DFT results

bare NiO(100) surface, etch step *OH + *OH → *O + H2O(g) (H2O forming from OH and a neighbouring OH; once the site has reacted with 2 HCl), 1.38 nm² surface cell by rev-vdW-DF2//r2SCAN+rVV10 (remark: not checked against measurements; no Hubbard U; the initial surface may have a lower form) → net reaction energy after product desorption 0.77 eV, reaction energy to the adsorbed products, before desorption 0.80 eV
reaction Ti(CH3NCH2)* → Ti* + CH3NCH2* on Si-terminated TiSi(210) (axes b < c < a) by RPBE//rev-vdW-DF2 (remark: this method puts whole depositions too far uphill) → reaction energy at infinite separation of the adsorbed species 0.93 eV